| formula | space group | system | theory | remark | formation energy at the VBM for charge state 0 [eV] | formation energy at the VBM for charge state -1 [eV] |
|---|---|---|---|---|---|---|
| Ca3AsCl3 | Pm-3m | S on Cl's site, in the growth that favours it most | r2SCAN+rVV10 with HSE06 band edges | further charges may be stable | 1.75 | 2.15 |